Simulation summary

| compound | space group | theory | remark | mixing energy relative to IrBiTe and IrBiS in the P213 structure [meV atom⁻¹] |
|---|---|---|---|---|
| monoclinic Ir2Bi2TeS | P21, no. 4 | WC | doubtful: it includes the strain energy of another functional's geometry | 63.18 |
| rhombohedral Ir4Bi4Te3S | R3, no. 146 | HSE06 hybrid DFT | - | 44.34 |